PBEsol predicts that trigonal Ni3Zn2Sn (P-3m1) (+1.2% shear strain between [11-20] and [0001]) has a density of states N(E) averaged over approximately EF ± 0.2 eV of 0.497 states/eV per atom, a strain energy Es of 0.210 meV/atom and a τ_shear of 0.434 GPa.